First-principles data

crystal; case; functional; result
aluminum (100) (clean starting surface, added oxygen coverage 3.1 nm⁻²); recoil ejection of O from the surface, outermost O atom with 3 O-Al bonds to the surface, 10.07 eV recoil along the outward surface normal, 1.27 nm² cell, 0 K, single trajectory; r²SCAN molecular dynamics; "O rise (t = 57.08 fs) 3.52 angstrom; O rise (t = 71.85 fs) 4.03 angstrom; O rise (t = 88.15 fs) 4.54 angstrom"
bare anatase TiO2(101); recoil ejection of O from the surface, cell 1.16 nm², 0 K, highest O in the slab (2 O-Ti bonds to the surface) recoiling with 9.531 eV at 25° from the outward normal, azimuth random and open, single trajectory; r²SCAN molecular dynamics; "O rise (t = 6.16 fs) 0.56 angstrom; O rise (t = 12.83 fs) 1.03 angstrom; O rise (t = 23.12 fs) 1.56 angstrom; O rise (t = 34.39 fs) 2.01 angstrom; O rise (t = 51.13 fs) 2.51 angstrom"
bare bixbyite Y2O3(111); recoil ejection of O from the surface, cell 1.94 nm², 0 K, highest O in the slab (3 O-Y bonds to the surface) recoiling with 12.43 eV at 25° from the outward normal, azimuth random and open, single trajectory; r²SCAN molecular dynamics; "O rise (t = 52.48 fs) 3.54 angstrom; O rise (t = 64.73 fs) 4.04 angstrom"